Computed values

HSE gives K4UPu3O12 (space group Immm, No. 71) a calculated Eg of 2.18 eV.